Calculated properties

Formula  Space group  Theory  Result
In2TlBr4  C2/m, No. 12  r2SCAN+rVV10  shortest In–Br bond length 2.70 Å; shortest Tl–Br bond length 3.05 Å
TlYIn2Cl6  P21/c  r2SCAN+rVV10  average volume per atom 30.1 Å³ per atom
Ce2CaCs2Se6  C2/m, No. 12  r2SCAN+rVV10  average volume per atom 35.7 Å³ per atom
ReCeBa2O6  C2/m, No. 12  r2SCAN+U  net spin moment 0.00 Bohr magnetons per atom
Zn4Ni2La  P42/mnm, No. 136  r2SCAN  Im ε_inter at ħω = 0.5 eV 64; Im ε_inter at ħω = 0.75 eV 44; Im ε_inter at ħω = 1 eV 36; Im ε_inter at ħω = 1.25 eV 27; Im ε_inter at ħω = 1.5 eV 27; Im ε_inter at ħω = 2 eV 21
GaZnBa  P-1, No. 2  r2SCAN  mean Bader charge on barium atoms 1.21 e; mean Bader charge on zinc atoms -0.51 e; mean Bader charge on gallium atoms -0.70 e
C8H4N2S2  P21/c, No. 14  r2SCAN+rVV10  electron occupation of the 2p subshell per carbon atom 2.7; mean energy of the filled carbon 2p states measured from the valence band edge -5.32 eV; electron occupation of the 1s subshell per hydrogen atom 0.7; mean energy of the filled hydrogen 1s states measured from the valence band edge -6.81 eV; electron occupation of the 2p subshell per nitrogen atom 3.6; mean energy of the filled nitrogen 2p states measured from the valence band edge -3.89 eV
CuNiY2  Amm2, No. 38  r2SCAN  enthalpy of formation -0.31 eV atom⁻¹
Co5Ti4Y  P4/mmm, No. 123  r2SCAN  optical reflectivity R at 450 nm 54 %; optical reflectivity R at 550 nm 49 %; optical reflectivity R at 633 nm 50 %; optical reflectivity R at 650 nm 50 %
KZnBi  P63/mmc  r2SCAN+rVV10  solar absorptance at zero transmittance 65 %; visible light transmittance of a 10 nm film 32 %; width of the hyperbolic frequency range 0.00 eV; mean interband ε″ (800–2500 nm) 6.3
FeC3O3Se  P-1, No. 2  r2SCAN+rVV10  shortest C–O bond length 1.14 Å; shortest Fe–C bond length 1.75 Å; minimum Se–Se interatomic distance 2.30 Å
Zn2ZrGe  I4/mmm, No. 139  r2SCAN  ρλ product along the least favorable axis 25.3 ×10⁻¹⁶ Ω m²